{"compound": "monoclinic HfSi4C4Sn", "space_group": "Cm, no. 8", "method": "GAM", "E_form [eV atom⁻¹]": 0.4}
{"compound": "monoclinic K2Se5 (potassium pentaselenide)", "space_group": "C2/m, no. 12", "method": "r2SCAN", "E_form [eV atom⁻¹]": -0.7}
{"compound": "trigonal Mg2HgZnTe4", "space_group": "P3m1, no. 156", "method": "HSE06", "E_form [eV atom⁻¹]": -0.7}
{"compound": "Li2GeCl4", "space_group": "I4/mmm", "method": "HSE06", "remark": "doubtful: it includes the strain energy of another functional's geometry", "E_form [eV atom⁻¹]": -1.2}
{"compound": "monoclinic RbNaZnTe2", "space_group": "C2/c, no. 15", "method": "HSE06", "E_form [eV atom⁻¹]": -0.9}
{"compound": "tetragonal Mg2ZnAl", "space_group": "P4mm, no. 99", "method": "HSE06", "remark": "doubtful: it includes the strain energy of another functional's geometry", "E_form [eV atom⁻¹]": 0.0}
{"compound": "cubic Mn6FeGaO2", "space_group": "Fm-3m, no. 225", "method": "MS-B86bl", "E_form [eV atom⁻¹]": -0.3}
{"compound": "β-TiCu3", "method": "RPA@r2SCAN", "remark": "doubtful: it includes the strain energy of another functional's geometry", "E_form [eV atom⁻¹]": -0.1}
{"compound": "tetragonal TaRhCoHg", "space_group": "I-4m2, no. 119", "method": "SevenNet-0 (machine-learned potential)", "remark": "doubtful: it relaxed to a cell whose proportions differ from the given one's by over 8%", "E_form [eV atom⁻¹]": -0.1}
{"compound": "tetragonal SrLi4Ge3", "space_group": "P4/mmm, no. 123", "method": "r2SCAN+D3(BJ)", "E_form [eV atom⁻¹]": -0.4}
{"compound": "Au4InSn2Sb", "space_group": "Pmm2", "method": "r2SCAN", "E_form [eV atom⁻¹]": -0.1}
{"compound": "tetragonal CSe2 (carbon diselenide)", "space_group": "P4_2/mnm, no. 136", "system": "P42/mnm symmetry prior to optimization", "method": "HSE06", "remark": "doubtful: it includes the strain energy of another functional's geometry", "E_form [eV atom⁻¹]": 0.7}
{"compound": "trigonal ScTlSe2O8", "space_group": "P-3m1, no. 164", "method": "MS0", "remark": "doubtful: it includes the strain energy of another functional's geometry", "E_form [eV atom⁻¹]": -1.5}
{"compound": "hexagonal Zr5Al3C", "space_group": "P6_3/mcm, no. 193", "method": "PBEsol", "E_form [eV atom⁻¹]": -0.5}
{"compound": "tetragonal La3Pd2O7", "space_group": "I4/mmm, no. 139", "method": "HSE06", "remark": "doubtful: it includes the strain energy of another functional's geometry", "E_form [eV atom⁻¹]": -2.1}
{"compound": "monoclinic In3GaS4Te2", "space_group": "Cm, no. 8", "method": "PBEsol", "E_form [eV atom⁻¹]": -0.4}
{"compound": "Ga2AlAsN2", "space_group": "C2221", "method": "PBEsol", "E_form [eV atom⁻¹]": -0.4}
{"compound": "cubic Fe4Mn8In3Ga", "space_group": "Pm-3m, no. 221", "method": "PBEsol", "E_form [eV atom⁻¹]": 0.2}
{"compound": "TaMoWReSe8", "space_group": "Pmm2", "method": "OFR2", "remark": "doubtful: it includes the strain energy of another functional's geometry", "E_form [eV atom⁻¹]": -0.6}
{"compound": "trigonal W4CoRhAl6", "space_group": "P-3m1, no. 164", "method": "r2SCAN", "E_form [eV atom⁻¹]": -0.3}
{"compound": "tetragonal MgTiZn", "space_group": "P4/nmm, no. 129", "method": "PET-OMat-S (machine-learned potential)", "E_form [eV atom⁻¹]": -0.1}
{"compound": "tetragonal LiIn3Sb2Te2", "space_group": "P-4m2, no. 115", "method": "PBEsol", "E_form [eV atom⁻¹]": -0.3}
{"compound": "SnSi4C5", "space_group": "R3m", "method": "r2SCAN", "E_form [eV atom⁻¹]": 0.0}
{"compound": "tetragonal TaNbCr4Mo2", "space_group": "P-4m2, no. 115", "method": "PBEsol", "E_form [eV atom⁻¹]": 0.1}